crystal, symmetry, functional, remark, ΔHf [eV atom⁻¹]
CsTaF3, Pm-3m, DFT-PBEsol, -, -1.83
Ba2P2Zn, No. 72, DFT-r2SCAN, -, -1.11
GePTe2Y4, No. 10, DFT-HSE06, -, -1.62
InN2Ti4Zn, No. 187, DFT-HSE06, -, -1.14
As6BeGe3Zn2, No. 5, r2SCAN+SOC, doubtful: it includes the strain energy of another functional's geometry, -0.22
AlO4W, No. 65, DFT-r2SCAN, -, -2.66
Hf2SSe3, No. 164, DFT-r2SCAN, doubtful: it includes the strain energy of another functional's geometry, -1.61
Ga2Ni4ScZr, No. 187, DFT-HSE06, -, -0.61